Simulation summary

formula & space group & functional & average volume per atom [Å³/atom] \\
\hline
trigonal GaB2N3 & P3m1 & MACE-MPA-0 (machine-learned potential) & 7.6 \\